DFT-r2SCAN predicts that hcp indium metal in P63/mmc, #194 has a density of states within about 0.4 eV of the Fermi level of 0.443 states/eV per atom.
DFT-PBEsol predicts that zircon-type holmium vanadate has a largest spin moment on one atom of 3.873 μB.
TASK predicts that a (100) film of SrCu2As2 (about 11 Å thick (on the ordered crystal's own axes), with Ag for the outermost Cu) has a computed band gap of 0.00 eV.
SevenNet-0 (machine-learned potential) predicts that a neutral hydrogen interstitial defect (H_i) in rhombohedral Ti2Se3 in R-3, #148 (in the titanium-rich limit, using a cell of 30 atoms) has a formation energy of 0.57 eV.
PBEsol+D3 predicts that a neutral nitrogen monovacancy (V_N) (4-fold site) in trigonal Al3NP2 in P3m1, #156 (36-atom host supercell) (remark: doubtful) has a net spin moment of the cell of 0.240 μB and a largest spin moment on one atom of 0.037 μB.
DFT-HSE06 gives the (001) surface of TaVB3 in Cmcm (9.1 Å film) a work function of 4.59 eV.
MACE-MPA-0 (machine-learned potential) gives a (110)-oriented tetragonal Hf5Zn3 surface in P4/mmm, #123 (film thickness 4.5 Å) a surface energy of 1.55 J/m2.
HSE03 predicts that a (100)-oriented orthorhombic LaAuGaAl2 surface in Imm2, #44 (film thickness 8.6 Å) has a work function of 4.05 eV.
HSE06+D3(BJ) gives a two-dimensional (2D) nanosheet of monoclinic PtV2Te6 in C2/m, #12 (layer count 2) a magnetic moment of 0.35 μB/atom.
DFT-r2SCAN gives a film, in (110) orientation, of Ir5CoAl4 (~8 Å thick) a magnetic moment of 0.28 μB/atom.
r2SCAN+rVV10 predicts that Hf3Ni2Ge4 in C2/m has a formation energy of -0.60 eV/atom.
DFT-PBEsol gives a two-dimensional (2D) nanosheet of WReS4 a computed widest gap near the Fermi level of 0.670 eV and a computed gap between filled and empty levels of 0.000 eV.